DFT results

r2SCAN predicts that the PtSiS (100) surface (P2$_{1}$3) has an E$_{surf}$ of 1.26 J/m^2.